First-principles data

crystal; space group; system; method; result
orthorhombic Sc3ZrN4; Cmmm; neutral point defect Va_N (next to 4 Sc and 2 Zr), supercell of 32 atoms; r2SCAN meta-GGA; density of states within about 0.4 eV of the Fermi level 0.198 states/eV per atom
Y3Sb2S; P-3m1; (10-10) surface, 14.4 Å film; r2SCAN meta-GGA; work function 3.35 eV